DFT results

GaBNP in C2/m, nanosheet, 2 layers by HISS+SOC -> calculated smallest valence-to-conduction band gap at the same k-point 3.494 eV
MgLa2Y in C2/m, neutral vacant Y site (VY), 32-atom cell by optPBE-vdW -> density of electronic states g(E) within roughly 0.4 eV on either side of the Fermi level 1.373 states/eV per atom
Zn2SSe in Pmc21, neutral vacant Se site (VSe) (site 2 of 2), 32-atom cell by r2SCAN0 -> calculated largest energy gap near the Fermi level 3.298 eV, calculated gap between the highest occupied and lowest unoccupied levels 3.298 eV
SrMg2Sn2 in P4/nmm, neutral Sr interstitial, 30-atom cell by HISS -> density of electronic states g(E) within roughly 0.4 eV on either side of the Fermi level 0.120 states/eV per atom
MnFe4Ni5 in P4/m by DFT (r2SCAN) -> V/N 11.4 Å³/atom
(100)-oriented TiAl3N4 surface in I4/mmm, 6.2 Å film by HSE03 -> calculated energy gap 0.00 eV
SnZn2Sb2 in I4cm by hybrid DFT (HSE06) (remark: doubtful) -> density of electronic states g(E) within roughly 0.2 eV on either side of the Fermi level 0.172 states/eV per atom
Sc4C2F3 in P-3m1 by DFT (r2SCAN) -> density of electronic states g(E) within roughly 0.2 eV on either side of the Fermi level 0.299 states/eV per atom
(010)-oriented Zr2CoGa surface in P21/m, 3.7 Å film by hybrid DFT (HSE06) -> density of electronic states g(E) within roughly 0.2 eV on either side of the Fermi level 0.439 states/eV per atom
NbWCo4 in P-3m1, neutral interstitial H (H_i), 36-atom cell by DFT (r2SCAN) -> density of electronic states g(E) within roughly 0.4 eV on either side of the Fermi level 1.350 states/eV per atom
IrCo4Ni in C2 by DFT (PBEsol) -> magnetic moment per atom 1.19 μB per atom
Pd8InSn2 in Immm, neutral vacant Sn site (VSn), 33-atom cell by DFT (r2SCAN) -> density of electronic states g(E) within roughly 0.4 eV on either side of the Fermi level 0.396 states/eV per atom